Simulation summary

We ran r2SCAN on Pt₃ZrSc₂ (Cmmm) and found that its DOS at the Fermi level (SOC included) is 0.68 per eV per atom and its atomization energy per atom with SOC is 6.01 eV atom⁻¹.
We ran r²SCAN+rVV10 on HfPuRb₂Te₄ (P2/m) and found that its DOS at the Fermi level (SOC included) is 0.46 per eV per atom.
When Nb₅AmK₄O₁₅ (C2/m) is calculated with r2SCAN, the DOS at the Fermi level (SOC included) is 0.26 per eV per atom.
When AuMn₂Ge₂ (Pmma) is calculated with r2SCAN, the DOS at the Fermi level (SOC included) is 0.37 per eV per atom.
We ran r2SCAN on SnZn₂Rh₄Si (P4/mmm) and found that its DOS at the Fermi level (SOC included) is 0.27 per eV per atom.
When Al₄HfSc (F4̄3m) is calculated with r2SCAN, the DOS at the Fermi level (SOC included) is 0.30 per eV per atom and the atomization energy per atom with SOC is 4.58 eV atom⁻¹.
We ran r2SCAN on Y8Te (P-62m) and found that its DOS at the Fermi level (SOC included) is 0.86 per eV per atom.
We ran r2SCAN on Zr₆SiTe₂ (P6̄2m) and found that its DOS at the Fermi level (SOC included) is 0.78 per eV per atom.
We ran r²SCAN+U on SnFeBa₂O₆ (Fm3̄m) and found that its DOS at the Fermi level (SOC included) is 0.20 per eV per atom.
When LaPtZn (P-62m) is calculated with r2SCAN, the DOS at the Fermi level (SOC included) is 0.69 per eV per atom and the atomization energy per atom with SOC is 4.43 eV atom⁻¹.
When Bi₈AlBa₄ (Pmm2) is calculated with r²SCAN+rVV10, the DOS at the Fermi level (SOC included) is 0.46 per eV per atom.
When PuNi3-type Ir₃Nd is calculated with r2SCAN, the DOS at the Fermi level (SOC included) is 0.76 per eV per atom.
We ran r2SCAN on Al₄Au₂Y₃ (C2/m) and found that its DOS at the Fermi level (SOC included) is 0.38 per eV per atom.
When Zn₄YbCa (Imm2) is calculated with r2SCAN, the DOS at the Fermi level (SOC included) is 0.88 per eV per atom.
When Sr5In4Sn (P4/mmm) is calculated with r2SCAN, the DOS at the Fermi level (SOC included) is 0.50 per eV per atom.
When LaMgInSn (Pmmm) is calculated with r2SCAN, the DOS at the Fermi level (SOC included) is 0.43 per eV per atom.
When Ti6Fe5Ir (Cmmm) is calculated with r2SCAN, the DOS at the Fermi level (SOC included) is 0.49 per eV per atom and the atomization energy per atom with SOC is 5.15 eV atom⁻¹.
When Ga₃Ta₄Zr₂C₃ (C2/c) is calculated with r2SCAN, the DOS at the Fermi level (SOC included) is 0.26 per eV per atom.
We ran r2SCAN on Fe6Pd12Pt (R-3) and found that its DOS at the Fermi level (SOC included) is 0.66 per eV per atom.
When CuIrRh₂Y₄ (P4/mmm) is calculated with r2SCAN, the DOS at the Fermi level (SOC included) is 0.53 per eV per atom and the atomization energy per atom with SOC is 5.35 eV atom⁻¹.
We ran r²SCAN+rVV10 on SnY₆Sb₅ (C2/m) and found that its DOS at the Fermi level (SOC included) is 0.27 per eV per atom.
We ran r2SCAN on Ga₂Au₆BaGe₂ (P1̄) and found that its DOS at the Fermi level (SOC included) is 0.33 per eV per atom.
When Al₄IrSr (Pmma) is calculated with r2SCAN, the DOS at the Fermi level (SOC included) is 0.29 per eV per atom.
When Sc2AuS (Cmcm) is calculated with r2SCAN, the DOS at the Fermi level (SOC included) is 0.52 per eV per atom.
We ran r2SCAN on Cu₃Pd₄Hf₂ (C2/m) and found that its DOS at the Fermi level (SOC included) is 0.43 per eV per atom.
When Zr₄Hf₂C₃Sb₃ (C2/c) is calculated with r2SCAN, the DOS at the Fermi level (SOC included) is 0.46 per eV per atom.
We ran r2SCAN on Ti5Pt3 (P63/mcm) and found that its DOS at the Fermi level (SOC included) is 0.61 per eV per atom and its atomization energy per atom with SOC is 5.70 eV atom⁻¹.
We ran r2SCAN on Ni5Ga2Sb (I4/mmm) and found that its DOS at the Fermi level (SOC included) is 0.47 per eV per atom.
We ran r2SCAN on Pd₆Sr₂GeSb (C2/m) and found that its DOS at the Fermi level (SOC included) is 0.42 per eV per atom.
We ran r2SCAN on Ru₃Ta₂Ge (P4/mmm) and found that its DOS at the Fermi level (SOC included) is 0.63 per eV per atom.
We ran r2SCAN on ZrHfMg₂ (P4mm) and found that its DOS at the Fermi level (SOC included) is 0.51 per eV per atom and its atomization energy per atom with SOC is 3.77 eV atom⁻¹.
When Ti2PdPt (Cmmm) is calculated with r2SCAN, the DOS at the Fermi level (SOC included) is 0.72 per eV per atom.